First-principles data

crystal, space group, method, result
Mg2Si2PSb3, C2, DFT-r2SCAN, mean distance from Si to its 4 nearest neighbours 2.506 Å
Ba2GaSi5In2, Amm2, DFT-PBEsol, mean distance from Si to its 4 nearest neighbours 2.623 Å
Cd2Cu4SiGeS8, Pm, DFT-HSE06, mean distance from Si to its 4 nearest neighbours 2.143 Å; mean distance from Ge to its 4 nearest neighbours 2.231 Å
AlCdSiN3, P2_1, DFT-HSE06, mean distance from Si to its 4 nearest neighbours 1.753 Å
Cs2SiS3, C2/m, DFT-r2SCAN, mean distance from Si to its 4 nearest neighbours 2.143 Å
BaRhSiGe2, Fmm2, DFT-r2SCAN, mean distance from Si to its 4 nearest neighbours 2.648 Å
ordered Si0.75Ge0.25O2, C2, DFT-PBEsol, mean distance from Si to its 4 nearest neighbours 1.623 Å; mean distance from Ge to its 4 nearest neighbours 1.742 Å
InKSi2O6, C2/c, DFT-r2SCAN, mean distance from Si to its 4 nearest neighbours 1.637 Å